V2TaMoSi4 (Pmm2), Zr_V (next to 6 Si, 4 Ta and 2 V), with 25% zirconium by DFT (PBEsol) => lattice parameter a 2.936 Å, lattice constant b 7.871 Å, lattice parameter c 5.062 Å, avg. dopant–NN distance (12 neighbors) 2.823 Å, ΔV/V (per-atom volumes) 4.765 %